Simulation summary

| Crystal | Symmetry | System | Method | Remark | Formation energy from the elements [eV atom⁻¹] | observed |
|---|---|---|---|---|---|---|
| CaMg₇Si₄ | P4̄3m, no. 215 | - | MACE-MPA-0+D3(BJ) (machine-learned potential) | - | -0.15 | - |
| ordered Mg₀.₅CdZn₀.₅SO | Amm2, no. 38 | - | SevenNet-l3i5 (machine-learned potential) | - | -1.15 | - |
| fluorite-type CoSi2 | Fm-3m | - | PET-OMat-S (machine-learned potential) | - | -0.44 | formation enthalpy -102.93 kJ/mol, or -0.35559 eV/atom |
| Ni₂Al₅ | P6₃/mmc, no. 194 | - | SCAN | doubtful: it includes the strain energy of another functional's geometry | -0.50 | - |
| TaSbNbAsO₁₀ | Amm2, no. 38 | - | LDA | - | -2.12 | - |
| Mg₂Cd₃HgTe₆ | C2, no. 5 | - | r2SCAN | - | -0.66 | - |
| Li₂GaPTe | P4/mmm, no. 123 | - | r2SCAN | doubtful: it includes the strain energy of another functional's geometry | -0.54 | - |
| AlNbTe₄ | P2/m, no. 10 | freestanding sheet, thickness 1 layer | LDA | doubtful: it includes the strain energy of another functional's geometry | -0.22 | - |